Simulation summary

| Formula | Space group | Method | Result | experiment |
|---|---|---|---|---|
| tetragonal ErScNb₂Ru₄ | P4/mmm, no. 123 | DFT-r2SCAN | density 10.12 g/cm³; energy above competing phases 27 meV/atom; states at Fermi level 0.14 per eV per atom | - |
| orthorhombic CsAu₄ | Fmmm, no. 69 | rev-vdW-DF2 | density 9.37 g/cm³; energy above competing phases 70 meV/atom; states at Fermi level 0.30 per eV per atom | - |
| tetragonal Be₄SiAs₂Se₃ | I4̄m2, no. 119 | DFT-r2SCAN | density 4.18 g/cm³; energy above competing phases 11 meV/atom; cohesive energy 3.99 eV/atom | - |
| tetragonal InPb | I4₁md, no. 109 | DFT-r2SCAN | density 8.93 g/cm³; cohesive energy 2.58 eV/atom; states at Fermi level 0.37 per eV per atom | - |
| hexagonal In₂Se₃ | P6₃mc, no. 186 | r2SCAN+rVV10 | density 6.07 g/cm³; cohesive energy 3.34 eV/atom | In2Se3 (P63/mmc): density = 5.67 g/cm³; In2Se3 (phase not stated): cohesive energy = 3.05 eV per atom (heats of formation) |
| monoclinic LiAlTiSe₄ | P2/m, no. 10 | DFT-r2SCAN | density 4.43 g/cm³; energy above competing phases 88 meV/atom; cohesive energy 4.04 eV/atom | - |
| triclinic Ca₉Sn₃Si₄O₁₆I₈ | P1, no. 1 | r2SCAN+rVV10 | density 4.34 g/cm³; energy above competing phases 26 meV/atom; cohesive energy 5.26 eV/atom | - |
| Zn2SiO4 | I-42d | DFT-r2SCAN | density 4.67 g/cm³; energy above competing phases 16 meV/atom; cohesive energy 4.96 eV/atom | Zn2SiO4 (willemite, R-3): density = 4 g/cm³ (specific gravity) |